{"compound": "Cd3HgTe4", "space_group": "Pmm2", "system": "neutral Te vacancy (next to 3 Cd and 1 Hg), 32-atom cell, from the pure elements", "method": "r²SCAN+SOC", "remark": "doubtful: it includes the strain energy of another functional's geometry", "energy of formation [eV]": 2.05}
{"compound": "BaReF6", "space_group": "R-3m", "method": "SevenNet-0 (machine-learned potential)", "bulk modulus [GPa]": 48}